## NaNd2Ir3O11 [Pn-3]
r²SCAN results
K0: 137 GPa

## SrLaFeMoO6 [P2_1/m]
r²SCAN+U results
K0: 172 GPa

## BaCu2S2 [P2_1/c]
r²SCAN results
K0: 56 GPa

## MgRu2O6 [P4_2/mnm]
r²SCAN results
K0: 203 GPa

## Nb6WBi [P4/nmm]
r²SCAN results
K0: 98 GPa

## LuZrO3F [P21]
r²SCAN results
K0: 161 GPa

## Ta2Ir6C [Fm-3m]
r²SCAN results
K0: 331 GPa

## CuSnO3 [Ibca]
r²SCAN+U results
K0: 173 GPa